Calculated properties

| compound | symmetry | system | method | remark | result |
|---|---|---|---|---|---|
| Al3NbTi2 | Cmmm, no. 65 | - | r²SCAN | - | cell volume per atom 16 Å³ per atom |
| AuLaTe | P4/nmm, no. 129 | - | HSE | without LO-TO splitting | ω_max(Γ) 130 cm-1 |
| Zn2BaP2 | P-3m1, no. 164 | - | PET-OMat-S (machine-learned potential) | - | lattice thermal conductivity (κ_xx + κ_yy + κ_zz)/3 at 300 K 3.590 W/m-K; phonon thermal conductivity perpendicular to the c-axis at 300 K 3.906 W/m-K; c-axis κ_lat at 300 K 2.959 W/m-K; Tr(κ_L)/3 at 300 K with zero isotopic mass variance 3.667 W/m-K |
| AgTi | P-3m1, no. 164 | 4/4 superlattice | r²SCAN | - | e-ph resistivity at 300 K (I ∥ ab) 30.02 micro-ohm cm; phonon-induced electrical resistivity in the c direction at 300 K 359.1 micro-ohm cm; electron-phonon coupling strength λ 0.571; electronic mean free path ℓ at 300 K 5.608 nm |